First-principles data

crystal, case, theory, weight of Co-centered 3d orbitals in the fragmented anion's excess-electron orbital [%], weight of Co-centered 4s orbitals in the fragmented anion's excess-electron orbital [%], root-mean-square (RMS) radius of the attached electron's orbital in the fragmented anion [Å]
gaseous CoFCl(tmeda), name: chlorofluoro(tetramethylethylenediamine)cobalt, ωB97M-V//ωB97X-D3(BJ), 62, 34, 1.4